formula; space group; system; method; result
cubic GeTe; Fm3̄m; -; HSE06@PBE; computed direct gap E_g,dir 0.757 eV
rhombohedral CsCrS₂ (cesium chromium sulfide); R3̄m; -; MACE-MPA-0 (machine-learned potential); "C44 29.54 GPa; VRH Poisson's ratio 0.249; isotropic aggregate V_P 4.483 km s⁻¹; transverse acoustic velocity v_T in polycrystalline form 2.591 km s⁻¹; elastic Debye temperature θ_D 301.5 K"
GeS; -; sheet, -1.5% uniaxial strain along a shortest lattice vector; DFT (PBE); computed direct gap E_g,dir 1.854 eV
rhombohedral RuMoN₂ (ruthenium molybdenum nitride); R3̄m; -; PET-OMat-S (machine-learned potential); bulk elastic modulus 300 GPa